Calculated properties

At the DFT-r2SCAN level, Pb2FeV2O8 [P21/m] shows a magnetic moment of 0.00 μB per atom. According to DFT-r2SCAN, a sheet of VS2 (+2.4% biaxial strain in its plane) (remark: doubtful) has a magnetic moment of 0.30 μB per atom. At the DFT (LDA) level, LaNdH₆ [R3̄m] (-0.75% biaxial strain in the (0001) plane) shows a magnetic moment of 0.39 μB per atom. According to DFT-PBE, WTi₂VO₈ [Pmmm] (-1.5% uniaxial strain along [100], other dimensions held) has a magnetic moment of 0.16 μB per atom. According to r2SCAN+D3(BJ), Nd₂O₂Te (neodymium oxytelluride) [P3̄m1] has a magnetic moment of 1.20 μB per atom. According to DFT-PBE, La₂Ni₇AlGe₂ [P2/m] has a magnetic moment of 0.00 μB per atom. At the DFT-PBE level, Al₂CoCu [P4/mmm] shows a magnetic moment of 0.11 μB per atom. As measured, Co0.5Ni0.5 (alloy, fcc, Fm-3m) at ambient pressure has a saturation moment per atom of 1.173 μB (298 K). According to rev-vdW-DF2, L10 CoNi (at 15 GPa) has a magnetic moment of 1.10 μB per atom.